Calculated properties

| formula | case | theory | remark | result |
|---|---|---|---|---|
| tetragonal rutile stannic oxide | niobium–aluminum defect pair (Nb_Sn–Al_Sn), charge +1, spin 1/2, about Cs symmetry, nucleus: O with 1 Al at 2.03 Å and 2 Sn at 2.22 to 2.25 Å, with the most spin | HSE06 hybrid DFT | - | ¹⁷O hyperfine coupling (A_xx + A_yy + A_zz)/3 -53.8 MHz; electron–nuclear dipolar coupling constant T for ¹⁷O (A∥ = A_iso + 2T) -129 MHz; oxygen-17 quadrupole coupling constant (QCC) -13.0 MHz; η 0.10; spin-up minus spin-down electron count in the atom's Voronoi cell 0.876 electrons; spin-up minus spin-down s occupation in the atom's PAW sphere 0.013 electrons |
| Mo(110), with half a layer of O in threefold hollows (2×1) | C atom (bonded to 3 H and N; one of 4 alike) of intact adsorbed Hf(NEtMe)4, coverage 0.55 per nm² | RPBE ΔSCF on r2SCAN+rVV10 geometries | its lab check passed, but had no case like this; at best metastable, as a reacted form is lower | C 1s binding energy (referenced to the Fermi level, calibrated to one measured line) 284.97 eV |
| Y/Cl co-substituted tetragonal Hf0.5Zr0.5O2 of space group P42/nmc, with Y on 6.25% of cation sites and Cl on 3.12% of anion sites | zero external stress, random alloy modelled by one Hf15Zr15Y2O62Cl2 SQS | r2SCAN+rVV10 | the tetragonal cell is distorted, and is tetragonal only on average | density ρ 7.925 g/cm³; effective polar phonon frequency 193 1/cm |
| AlCl3 adsorbed on Al-terminated θ-CuAl2(001) precovered with 2.2 hfac per nm² | 1.83 nm² cell, hfac: hexafluoroacetylacetonate | rev-vdW-DF2 | the layer rearranges into a lower form than its reference; the search may have missed a lower arrangement of the layer | work function shift upon adsorption 0.18 eV; highest harmonic vibrational frequency of the adsorbate 515 1/cm |